Calculated properties

GeAsSe (space group Pnna, no. 52), P$_\text{i}$ center | r²SCAN+rVV10 (remark: the guest may have taken a host atom's site) | closest phosphorus–arsenic distance, charge state +3: 2.39 Å | closest phosphorus–arsenic distance, charge state +2: 2.35 Å
isolated Cu adatom at an Si-alloyed A-type step edge on Cu(111) (Si in alternate edge sites) | transition-state theory on r²SCAN+rVV10 (remark: this method missed its lab check on barriers; the added element's arrangement is assumed) | terrace hopping rate per path at 25 °C: 4.5e+10 s⁻¹ | terrace hopping rate per path at 100 °C: 9.8e+10 s⁻¹
Si-O bond-breaking step in the wet etch of Si(OSiH$_3$)$_2$(CH$_3$)-OSiH$_3$ (low-k organosilicate glass cluster model) by aqueous HF with HCl, 3 further explicit waters, etchant at 1 mol/L, its parts already together, associative path | r²SCAN-D4/SMD//B3LYP-D4 (remark: this method missed its lab check) | relative Gibbs energy of the pre-reactive complex (25 °C, separated reactants as zero): 31.6 kJ mol⁻¹ | relative Gibbs free energy of TS1 (Si-F bond forming and 3 H transfers, 25 °C, separated reactants set to zero): 76.2 kJ mol⁻¹ | G(first intermediate, adduct) − G(separated reactants) at 25 °C: 61.2 kJ mol⁻¹ | Gibbs free energy change from the separated reactants to the second intermediate, an adduct, at 25 °C: 62.0 kJ mol⁻¹ | ΔG$_{PC}$ relative to isolated reactants (T = 25 °C): 23.2 kJ mol⁻¹
wurtzite AlN with 8.33% Y on the cation sublattice, (0001) film at -1% biaxial strain, one quasi-random Al44Y4N48 cell | DFT-r2SCAN (remark: the same calculation in r2SCAN+rVV10 missed its lab check) | kt2 (electromechanical coupling): 6.5 %
α-quartz SiO$_2$, P$_\text{Si}$ center, net spin 1 μB at charge 0 and 0 μB at charge -1, in a metastable form at charge -1 | DFT-HSE06 (remark: one charge is never the lowest (negative U); such barriers missed their lab check, and real ones can be far lower) | Marcus-theory energy barrier to electron capture, initial charge 0: 0.00 eV | activation barrier for capture of a hole at charge -1, Marcus model: 1.60 eV
a-InGaZnO$_4$ (low density, 5.24 g/cc), O atom (neighbours Ga at 1.85 Å (which has 4 O), Zn at 1.94 Å (4 O), In at 2.15 Å (4 O); 2.47 Å from the defect) at an O vacancy (charge +2; the missing O was bonded to 1 In, 1 Ga and 1 Zn; nearest metals In at 2.3 Å, Zn at 2.4 Å, Ga at 2.8 Å, In at 3.1 Å and Ga at 3.4 Å) | LAK with a full core hole on r²SCAN geometries (remark: such values missed their lab check; a learned potential made the glass) | shift in the O K-edge absorption threshold with respect to the same atom without the defect: -0.09 eV | O K-edge XAS spectral centroid relative to that of the same atom in the absence of the defect: -0.10 eV
formation of SiH* and hfac* from SiHOC(CF$_3$)(CHC(CF$_3$)(O))* on the (111) facet of Rh, hfac: hexafluoroacetylacetonate | optB88-vdW//rev-vdW-DF2 (remark: the same calculation in rev-vdW-DF2 missed its lab check) | activation energy from the adsorbed reactant: 0.62 eV
8-cation-layer rutile (P42/mnm) SnO$_2$(100) slab in vacuum, bare | r²SCAN+rVV10 (remark: not checked against measurements; the k-mesh can miss a band edge) | mean electron affinity χ of the two faces, referenced to the bulk conduction band minimum: 6.60 eV